formula; space group; theory; remark; excess enthalpy over a mechanical mixture of R3m KHS and R3m CsHS [meV atom⁻¹]
CsKH2S2; Pm; PBEsol+D3(BJ); doubtful: it includes the strain energy of another functional's geometry; 26.53